Calculations on TePCl (P3m1) with PBEsol+D3 yield a volume of 24.1 Å³ per atom.
With vdW-DF-cx, we obtain for CdBeSSe (P3m1) a volume of 20.9 Å³ per atom.
With vdW-DF3-opt2, we obtain for CsRbNaIrCl6 (F-43m) an energy of formation of -1.58 eV per atom.
Calculations on Cd4PbTe5 (R3m) with MACE-MPA-0+D3(BJ) (machine-learned potential) (remark: without LO-TO splitting) yield a top optical phonon of 159 cm⁻¹.
Calculations on PtPbBiO6 (P312) (-1.2% biaxial strain in the (0001) plane) with r2SCAN yield a lowest optical phonon at the zone centre (negative if imaginary) of 72.31 cm⁻¹.
With HSE06, we obtain for TaPdRhAl (I4/mmm) a calculated band gap of 0.00 eV.
With HSE06, we obtain for NiAuAgIn (I-4m2) an elastic Debye temperature of 189.3 K.
With PBEsol, we obtain for Be2CdZnSe4 (R3m) a calculated band gap of 1.43 eV.
Calculations on HfZrPtSe6 (P3m1) with r2SCAN+rVV10 yield an energy of formation of -1.18 eV per atom.
With PBEsol, we obtain for NbRu2Cu (P4/mmm) (remark: without LO-TO splitting) a top optical phonon of 237 cm⁻¹.
Calculations on Ca2IrGaN (P4/mmm) with vdW-DF-cx yield a density of states within about 0.2 eV of the Fermi level of 0.488 states/eV per atom.
Calculations on SrHOBr (P63mc) with HSE06 yield a calculated smallest direct gap of 5.779 eV.
With r2SCAN, we obtain for FePt2Ni (P4/mmm) (-2.25% uniaxial strain along [001], other dimensions held) a mean distance to the nearest neighbour of 2.623 Å, a shortest distance from Ni to its first shell of neighbours of 2.623 Å and a longest distance from Ni to its first shell of neighbours of 2.726 Å.
With r2SCAN, we obtain for Ge4RuP4 (P1) (-1.5% biaxial strain in the (001) plane) an energy relative to the unstrained cell of 6.067 meV/atom and a mean in-plane stress, positive in tension of -3.650 GPa.
Calculations on Tl3IBr2 (Immm) with BEEF-vdW yield an elastic Debye temperature of 92.75 K.
With r2SCAN, we obtain for Ca2AuSn (P4/mmm) a calculated band gap of 0.00 eV.
With HISS, we obtain for PbGe2SeTe2 (P3m1) a calculated smallest direct gap of 1.180 eV.
Calculations on CsCaCuSe2 (Cmme) with PET-OMat-S (machine-learned potential) (remark: without LO-TO splitting) yield a top optical phonon of 303 cm⁻¹.
With PBEsol, we obtain for LaYMo2N6 (Pm) a mean electron mass of 0.81 electron masses.
Calculations on Sn2PtTe6 (P-3m1) with rev-vdW-DF2 yield an energy of formation of -0.18 eV per atom.
Calculations on Sn3NbS2Se3 (P3m1) with rVV10 yield a bulk modulus of 34 GPa.
Calculations on Zr6WPt (I4/mmm) (-1.6% uniaxial strain along [110]) with r2SCAN (remark: without LO-TO splitting) yield a top optical phonon of 202 cm⁻¹.
With r2SCAN, we obtain for AgSn2Te3 (Immm) (+3% uniaxial strain along [010]) a lattice constant a of 4.338 Å, a lattice constant b of 6.341 Å, a lattice constant c of 12.97 Å, a density of 6.777 g/cm³, a mean distance to the nearest neighbour of 3.044 Å and a shortest distance from Ag to its first shell of neighbours of 2.997 Å.
Calculations on TlAlSSe (Pm) with rVV10 yield a lowest optical phonon at the zone centre (negative if imaginary) of 28.37 cm⁻¹.